First-principles data

With DD-r2SCAN, we obtain for an Al–O defect pair (Al_Si–Oᵢ) in Si (μ_tot(q = 0) = 1 μB, μ_tot(q = -1) = 0 μB) (remark: one charge is never the lowest (negative U); from an extrapolated curve; such values missed their lab check) a Franck–Condon shift d_FC in charge state 0, from the geometry of charge state -1 of 0.15 eV and a S_HR in charge state 0, from the geometry of charge state -1 of 6.6.
With DD-r2SCAN, we obtain for Sn on Ga's site next to a vacancy of Zn in InGaZnO4 in P2/m (with its cations ordered, net spin 1 μB at charge +2 and 0 μB at charge +1) (remark: one charge is never the lowest (negative U); such values missed their lab check) a Franck–Condon shift d_FC in charge state +2, from the geometry of charge state +1 of 1.46 eV, a S_HR in charge state +2, from the geometry of charge state +1 of 40, a ħω_eff, charge state q = +2, along the +2/+1 configuration coordinate of 33 meV, a Franck–Condon shift d_FC in charge state +1, from the geometry of charge state +2 of 1.65 eV, a S_HR in charge state +1, from the geometry of charge state +2 of 43 and a ħω_eff, charge state q = +1, along the +2/+1 configuration coordinate of 35 meV.
With HSE06, we obtain for an Y substitutional on Ca (Y_Ca) in fluorite CaF₂ (μ_tot(q = +1) = 0 μB, μ_tot(q = 0) = 1 μB) (remark: one charge is never the lowest (negative U); from an extrapolated curve; such values missed their lab check) a Franck–Condon shift d_FC in charge state 0, from the geometry of charge state +1 of 1.55 eV and a S_HR in charge state 0, from the geometry of charge state +1 of 36.
With HISS, we obtain for S on C's site next to interstitial C in 4H-SiC in P63mc (on the quasi-cubic site of C, net spin 1 μB at charge +3 and 0 μB at charge +2, in a metastable form at charge +2) (remark: the pair isn't bound at some charges; such values missed their lab check) a Franck–Condon shift d_FC in charge state +3, from the geometry of charge state +2 of 0.88 eV, a S_HR in charge state +3, from the geometry of charge state +2 of 22, a ħω_eff, charge state q = +3, along the +3/+2 configuration coordinate of 38 meV, a Franck–Condon shift d_FC in charge state +2, from the geometry of charge state +3 of 0.67 eV, a S_HR in charge state +2, from the geometry of charge state +3 of 12 and a ħω_eff, charge state q = +2, along the +3/+2 configuration coordinate of 50 meV.
Calculations on a Hf–H defect pair (Hf_Al–Hᵢ) in sapphire (Al₂O₃) (μ_tot(q = 0) = 0 μB, μ_tot(q = -1) = 1 μB) with HISS (remark: such values missed their lab check) yield a Franck–Condon shift d_FC in charge state 0, from the geometry of charge state -1 of 1.16 eV, a S_HR in charge state 0, from the geometry of charge state -1 of 14, a ħω_eff, charge state q = 0, along the 0/-1 configuration coordinate of 76 meV, a Franck–Condon shift d_FC in charge state -1, from the geometry of charge state 0 of 1.15 eV, a S_HR in charge state -1, from the geometry of charge state 0 of 14 and a ħω_eff, charge state q = -1, along the 0/-1 configuration coordinate of 75 meV.
Calculations on a vacancy–H defect pair (V_Hf–Hᵢ) in baddeleyite-type HfO₂ (μ_tot(q = +1) = 0 μB, μ_tot(q = 0) = 1 μB, q = +1 in a metastable atomic configuration) with HISS (remark: may be a broken-symmetry spin state; from an extrapolated curve; such values missed their lab check) yield a Franck–Condon shift d_FC in charge state +1, from the geometry of charge state 0 of 1.27 eV and a S_HR in charge state +1, from the geometry of charge state 0 of 42.
Calculations on a P–vacancy defect pair (P_Si–V_Si) in quartz (SiO₂) in P3₂21 (μ_tot(q = 0) = 1 μB, μ_tot(q = -1) = 0 μB, q = 0 in a metastable atomic configuration) with r²SCAN (remark: such values missed their lab check) yield a Franck–Condon shift d_FC in charge state 0, from the geometry of charge state -1 of 1.05 eV and a Franck–Condon shift d_FC in charge state -1, from the geometry of charge state 0 of 1.84 eV.
With HSE06, we obtain for a Si–vacancy defect pair (Si_Al–V_Al) in AlN (μ_tot(q = -1) = 1 μB, μ_tot(q = -2) = 0 μB, q = -1 in a metastable atomic configuration) (remark: such values missed their lab check) a Franck–Condon shift d_FC in charge state -1, from the geometry of charge state -2 of 0.69 eV, a S_HR in charge state -1, from the geometry of charge state -2 of 11, a ħω_eff, charge state q = -1, along the -1/-2 configuration coordinate of 52 meV, a Franck–Condon shift d_FC in charge state -2, from the geometry of charge state -1 of 0.84 eV, a S_HR in charge state -2, from the geometry of charge state -1 of 13 and a ħω_eff, charge state q = -2, along the -1/-2 configuration coordinate of 56 meV.
With DD-r2SCAN, we obtain for an Al substitutional on Sc (Al_Sc) in cubic Sc₂O₃ in Ia-3 (Sc site in a shell of 6 O, mean radius 2.12 Å, charge states 0 and -1 with net moments of 0 μB and 1 μB respectively) (remark: from an extrapolated curve; such values missed their lab check) a Franck–Condon shift d_FC in charge state -1, from the geometry of charge state 0 of 1.28 eV and a S_HR in charge state -1, from the geometry of charge state 0 of 27.
With DD-r2SCAN, we obtain for a Na substitutional (Na_C) in diamond (C) (μ_tot(q = +1) = 0 μB, μ_tot(q = 0) = 1 μB, q = 0 in a metastable atomic configuration) (remark: the spin is unsure; may be a broken-symmetry spin state; such values missed their lab check) a Franck–Condon shift d_FC in charge state +1, from the geometry of charge state 0 of 0.28 eV, a S_HR in charge state +1, from the geometry of charge state 0 of 8.6, a ħω_eff, charge state q = +1, along the +1/0 configuration coordinate of 33 meV, a Franck–Condon shift d_FC in charge state 0, from the geometry of charge state +1 of 0.19 eV, a S_HR in charge state 0, from the geometry of charge state +1 of 5.9 and a ħω_eff, charge state q = 0, along the +1/0 configuration coordinate of 32 meV.
With DD-r2SCAN, we obtain for a Pb substitutional on Mg (Pb_Mg) in MgO (μ_tot(q = +1) = 1 μB, μ_tot(q = 0) = 0 μB) (remark: such values missed their lab check) a Franck–Condon shift d_FC in charge state +1, from the geometry of charge state 0 of 1.24 eV, a S_HR in charge state +1, from the geometry of charge state 0 of 15, a ħω_eff, charge state q = +1, along the +1/0 configuration coordinate of 78 meV, a Franck–Condon shift d_FC in charge state 0, from the geometry of charge state +1 of 1.33 eV, a S_HR in charge state 0, from the geometry of charge state +1 of 16 and a ħω_eff, charge state q = 0, along the +1/0 configuration coordinate of 80 meV.
With HISS, we obtain for a Cu substitutional on Ge (Cu_Ge) in rutile GeO₂ (μ_tot(q = -1) = 2 μB, μ_tot(q = -2) = 1 μB) (remark: such values missed their lab check) a Franck–Condon shift d_FC in charge state -1, from the geometry of charge state -2 of 0.94 eV, a S_HR in charge state -1, from the geometry of charge state -2 of 13, a ħω_eff, charge state q = -1, along the -1/-2 configuration coordinate of 64 meV, a Franck–Condon shift d_FC in charge state -2, from the geometry of charge state -1 of 0.98 eV, a S_HR in charge state -2, from the geometry of charge state -1 of 14 and a ħω_eff, charge state q = -2, along the -1/-2 configuration coordinate of 65 meV.
Calculations on a Sc–F defect pair (Sc_Ga–Fᵢ) in GaN (μ_tot(q = 0) = 1 μB, μ_tot(q = -1) = 0 μB) with HSE06 (remark: one charge is never the lowest (negative U); from an extrapolated curve; such values missed their lab check) yield a Franck–Condon shift d_FC in charge state 0, from the geometry of charge state -1 of 1.07 eV and a S_HR in charge state 0, from the geometry of charge state -1 of 46.
Calculations on a C substitutional on B (C_B) in c-BN (μ_tot(q = +1) = 0 μB, μ_tot(q = 0) = 1 μB) with DD-r2SCAN (remark: one charge is never the lowest (negative U); such values missed their lab check) yield a Franck–Condon shift d_FC in charge state +1, from the geometry of charge state 0 of 2.15 eV, a S_HR in charge state +1, from the geometry of charge state 0 of 20, a ħω_eff, charge state q = +1, along the +1/0 configuration coordinate of 108 meV, a ħω_eff, charge state q = 0, along the +1/0 configuration coordinate of 83 meV and an emission linewidth at 0 K for hole capture by the 0 charge state of 0.79 eV.
With HSE06, we obtain for a Mn substitutional on Sn (Mn_Sn) in rutile SnO₂ in P4₂/mnm (μ_tot(q = 0) = 3 μB, μ_tot(q = -1) = 4 μB) (remark: such values missed their lab check) a Franck–Condon shift d_FC in charge state 0, from the geometry of charge state -1 of 1.09 eV, a S_HR in charge state 0, from the geometry of charge state -1 of 20, a ħω_eff, charge state q = 0, along the 0/-1 configuration coordinate of 50 meV, a Franck–Condon shift d_FC in charge state -1, from the geometry of charge state 0 of 1.12 eV, a S_HR in charge state -1, from the geometry of charge state 0 of 22 and a ħω_eff, charge state q = -1, along the 0/-1 configuration coordinate of 47 meV.
With HISS, we obtain for a Ni substitutional on Y (Ni_Y) in bixbyite Y₂O₃ (Y site in a shell of 6 O, mean radius 2.28 Å, charge states 0 and -1 with net moments of 1 μB and 2 μB respectively) (remark: such values missed their lab check) a Franck–Condon shift d_FC in charge state 0, from the geometry of charge state -1 of 1.18 eV, a S_HR in charge state 0, from the geometry of charge state -1 of 28, a ħω_eff, charge state q = 0, along the 0/-1 configuration coordinate of 38 meV, a Franck–Condon shift d_FC in charge state -1, from the geometry of charge state 0 of 1.64 eV, a S_HR in charge state -1, from the geometry of charge state 0 of 45 and a ħω_eff, charge state q = -1, along the 0/-1 configuration coordinate of 33 meV.
With DD-r2SCAN, we obtain for a N–vacancy defect pair (N_O–V_Ga) in β-Ga₂O₃ in C2/m (CN(Ga site) = 4 O at 1.84 Å on average, CN(O site) = 3 Ga at 1.87 Å on average, total moment 1 μ_B in the -1 charge state and 0 μ_B in the -2 charge state, using the metastable structure of the -1 charge state) (remark: one charge is never the lowest (negative U); such values missed their lab check) a Franck–Condon shift d_FC in charge state -1, from the geometry of charge state -2 of 1.66 eV, a S_HR in charge state -1, from the geometry of charge state -2 of 48, a ħω_eff, charge state q = -1, along the -1/-2 configuration coordinate of 31 meV, a Franck–Condon shift d_FC in charge state -2, from the geometry of charge state -1 of 1.87 eV, a S_HR in charge state -2, from the geometry of charge state -1 of 47 and a ħω_eff, charge state q = -2, along the -1/-2 configuration coordinate of 36 meV.
Calculations on a N substitutional on O (N_O) in cubic In₂O₃ (μ_tot(q = +2) = 1 μB, μ_tot(q = +1) = 0 μB) with HISS (remark: one charge is never the lowest (negative U); such values missed their lab check) yield a Franck–Condon shift d_FC in charge state +2, from the geometry of charge state +1 of 1.39 eV, a S_HR in charge state +2, from the geometry of charge state +1 of 45, a ħω_eff, charge state q = +2, along the +2/+1 configuration coordinate of 28 meV, a Franck–Condon shift d_FC in charge state +1, from the geometry of charge state +2 of 1.54 eV, a S_HR in charge state +1, from the geometry of charge state +2 of 41 and a ħω_eff, charge state q = +1, along the +2/+1 configuration coordinate of 35 meV.
Calculations on a Cr substitutional on In (Cr_In) in InP with DD-RSH-CAM (remark: may be too deep; unreliable, as a larger cell changes the relaxation energy greatly; this method missed its lab check on levels) yield a relaxation energy for electron capture in charge state 0 of 0.26 eV.
With DD-r2SCAN, we obtain for interstitial H (Hᵢ) in rhombohedral perovskite LaAlO₃ (μ_tot(q = 0) = 1 μB, μ_tot(q = -1) = 0 μB) (remark: one charge is never the lowest (negative U); such values missed their lab check) a Franck–Condon shift d_FC in charge state 0, from the geometry of charge state -1 of 1.44 eV and a Franck–Condon shift d_FC in charge state -1, from the geometry of charge state 0 of 2.11 eV.
Calculations on Cu on Zr's site in monoclinic ZrO2 in P21/c (net spin 2 μB at charge +1 and 1 μB at charge 0) with HISS (remark: the same atoms are lower as another defect; such values missed their lab check) yield a Franck–Condon shift d_FC in charge state +1, from the geometry of charge state 0 of 1.20 eV, a S_HR in charge state +1, from the geometry of charge state 0 of 34, a ħω_eff, charge state q = +1, along the +1/0 configuration coordinate of 30 meV, a Franck–Condon shift d_FC in charge state 0, from the geometry of charge state +1 of 1.17 eV, a S_HR in charge state 0, from the geometry of charge state +1 of 29 and a ħω_eff, charge state q = 0, along the +1/0 configuration coordinate of 34 meV.
Calculations on a P–vacancy defect pair (P_Ge–V_Ge) in Ge (μ_tot(q = 0) = 1 μB, μ_tot(q = -1) = 0 μB) with DD-r2SCAN (remark: the spin is unsure; depends on the cell's size; such values missed their lab check) yield a Franck–Condon shift d_FC in charge state 0, from the geometry of charge state -1 of 0.06 eV, a S_HR in charge state 0, from the geometry of charge state -1 of 5.7, a ħω_eff, charge state q = 0, along the 0/-1 configuration coordinate of 11 meV, a Franck–Condon shift d_FC in charge state -1, from the geometry of charge state 0 of 0.10 eV, a S_HR in charge state -1, from the geometry of charge state 0 of 8.0 and a ħω_eff, charge state q = -1, along the 0/-1 configuration coordinate of 13 meV.
With HISS, we obtain for an Al–O defect pair (Al_Si–O_N) in beta-Si₃N₄ (N site in a shell of 3 Si, mean radius 1.73 Å, charge states 0 and -1 with net moments of 0 μB and 1 μB respectively) (remark: one charge is never the lowest (negative U); such values missed their lab check) a Franck–Condon shift d_FC in charge state 0, from the geometry of charge state -1 of 3.57 eV.
Calculations on a N substitutional on O (N_O) in zircon (ZrSiO₄) (μ_tot(q = +3) = 2 μB, μ_tot(q = +2) = 1 μB, q = +2 in a metastable atomic configuration) with DD-r2SCAN (remark: one charge is never the lowest (negative U); the same atoms are lower as another defect; such values missed their lab check) yield a Franck–Condon shift d_FC in charge state +3, from the geometry of charge state +2 of 1.72 eV and a Franck–Condon shift d_FC in charge state +2, from the geometry of charge state +3 of 2.04 eV.
With r2SCAN with HSE06 band edges, we obtain for a Ni substitutional on Ga (Ni_Ga) in luzonite Ga₀.₇₅Al₀.₂₅As in P-43m (ordered alloy) (remark: unreliable, as a larger cell changes the relaxation energy greatly; this method missed its lab check on levels) a relaxation energy for electron capture in charge state 0 of 0.16 eV and a mean phonon energy ħω for electron capture at q = 0 of 24 meV.
With HSE06, we obtain for a N substitutional on S (N_S) in sphalerite (ZnS) (μ_tot(q = 0) = 1 μB, μ_tot(q = -1) = 0 μB) (remark: from an extrapolated curve; such values missed their lab check) a Franck–Condon shift d_FC in charge state 0, from the geometry of charge state -1 of 0.45 eV.
With DD-r2SCAN, we obtain for Te on As's site next to a vacancy of Ga in zinc-blende GaAs in F-43m (net spin 2 μB at charge 0 and 1 μB at charge -1) (remark: from an extrapolated curve; such values missed their lab check) a Franck–Condon shift d_FC in charge state 0, from the geometry of charge state -1 of 0.11 eV and a S_HR in charge state 0, from the geometry of charge state -1 of 11.
Calculations on Mg on Hf's site next to interstitial H in HfZrO4 in Pc (net spin 1 μB at charge 0 and 0 μB at charge -1, in a metastable form at charge 0) with HSE06 (remark: one charge is never the lowest (negative U); from an extrapolated curve; such values missed their lab check) yield a Franck–Condon shift d_FC in charge state 0, from the geometry of charge state -1 of 1.31 eV and a S_HR in charge state 0, from the geometry of charge state -1 of 40.
With r²SCAN, we obtain for a Sn substitutional on La (Sn_La) in A-La₂O₃ (μ_tot(q = -2) = 1 μB, μ_tot(q = -3) = 0 μB) (remark: one charge is never the lowest (negative U); the same atoms are lower as another defect; such values missed their lab check) a Franck–Condon shift d_FC in charge state -2, from the geometry of charge state -3 of 0.86 eV, a S_HR in charge state -2, from the geometry of charge state -3 of 39, a ħω_eff, charge state q = -2, along the -2/-3 configuration coordinate of 16 meV, a Franck–Condon shift d_FC in charge state -3, from the geometry of charge state -2 of 0.89 eV, a S_HR in charge state -3, from the geometry of charge state -2 of 36 and a ħω_eff, charge state q = -3, along the -2/-3 configuration coordinate of 19 meV.